{"formula": "MgAl2F8", "sg": "C222", "xc": "r²SCAN, of the electrons alone, at long wavelengths", "Δn": 0.008, "index of refraction": 1.323}
{"formula": "trigonal LiGeSbTe3", "sg": "P3m1", "xc": "r²SCAN, of the electrons alone, at long wavelengths", "Δn": 1.398, "index of refraction": 4.930}
{"formula": "monoclinic Cd2Cl3", "sg": "C2/m", "xc": "r²SCAN, of the electrons alone", "Δn": 0.171, "index of refraction": 1.914}
{"formula": "NaSbTe2", "sg": "R-3m", "xc": "r²SCAN, of the electrons alone, at long wavelengths", "Δn": 1.357, "index of refraction": 3.766}
{"formula": "orthorhombic CsBiCl2F2", "sg": "Cmcm", "xc": "r²SCAN, of the electrons alone, at long wavelengths", "Δn": 0.339, "index of refraction": 1.760}
{"formula": "PbYCuS3", "sg": "Cmcm", "xc": "r²SCAN, of the electrons alone, at long wavelengths", "Δn": 0.187, "index of refraction": 2.950}
{"formula": "trigonal SrMg2Sb2", "sg": "P-3m1", "xc": "r²SCAN, of the electrons alone, at long wavelengths", "Δn": 0.012, "index of refraction": 2.912}
{"formula": "KAlF4", "sg": "Cmcm", "xc": "r²SCAN, of the electrons alone", "Δn": 0.010, "index of refraction": 1.377}
{"formula": "tetragonal TlPb2Te2Br", "sg": "I4/mmm", "xc": "r²SCAN, of the electrons alone", "Δn": 0.828, "index of refraction": 3.787}
{"formula": "ReO2N", "sg": "Cmcm", "xc": "r²SCAN, of the electrons alone, at long wavelengths", "Δn": 1.446, "index of refraction": 2.476}
{"formula": "triclinic Tl4Ta2Se11", "sg": "P-1", "xc": "r²SCAN, of the electrons alone, at long wavelengths", "Δn": 0.139, "index of refraction": 2.972}
{"formula": "monoclinic Be2(BO3)(ClO2)", "sg": "C2", "xc": "r²SCAN, of the electrons alone, at long wavelengths", "Δn": 0.194, "index of refraction": 1.614}
{"formula": "BiGeSbSe4", "sg": "R3m", "xc": "r²SCAN, of the electrons alone, at long wavelengths", "Δn": 1.098, "index of refraction": 4.711}
{"formula": "CdIr2Te4", "sg": "Fd-3m", "xc": "r²SCAN, of the electrons alone, at long wavelengths", "Δn": 0.000, "index of refraction": 3.794}
{"formula": "triclinic CsSbO(OH)4", "sg": "P-1", "xc": "HSE06, of the electrons alone, at long wavelengths", "Δn": 0.033, "index of refraction": 1.584}
{"formula": "CsAuSe2", "sg": "C2/c", "xc": "r²SCAN, of the electrons alone, at long wavelengths", "Δn": 0.496, "index of refraction": 2.274}
{"formula": "rhombohedral KTlO", "sg": "R3m", "xc": "r²SCAN, of the electrons alone, at long wavelengths", "Δn": 0.382, "index of refraction": 2.265}
{"formula": "cubic Rb2NaScF6", "sg": "Fm-3m", "xc": "r²SCAN, of the electrons alone, at long wavelengths", "Δn": 0.000, "index of refraction": 1.460}
{"formula": "Ge2Sb2Se3S2", "sg": "P-3m1", "xc": "r²SCAN, of the electrons alone, at long wavelengths", "Δn": 1.582, "index of refraction": 4.958}
{"formula": "monoclinic PbTeO3", "sg": "P2_1/m", "experiment": "PbTeO3 (plumbotellurite, α, orthorhombic): refractive index 2.23 (at 589 nm)", "xc": "r²SCAN, of the electrons alone, at long wavelengths", "Δn": 0.185, "index of refraction": 2.244}
{"formula": "LiTe2Cl3", "sg": "C2/m", "xc": "r²SCAN, of the electrons alone", "Δn": 0.853, "index of refraction": 2.430}
{"formula": "rhombohedral SbI3", "sg": "R-3", "experiment": "size of the birefringence 0.46 (single crystal, at 700 nm, 295 K, uniaxial negative), refractive index 2.78 (at 589 nm, 298 K)", "xc": "r²SCAN, of the electrons alone, at long wavelengths", "Δn": 0.358, "index of refraction": 2.605}
{"formula": "rhombohedral SrZrN2", "sg": "R-3m", "xc": "r²SCAN, of the electrons alone, at long wavelengths", "Δn": 0.206, "index of refraction": 3.018}
{"formula": "monoclinic RbAsS2", "sg": "C2/c", "xc": "r²SCAN, of the electrons alone, at long wavelengths", "Δn": 1.026, "index of refraction": 2.195}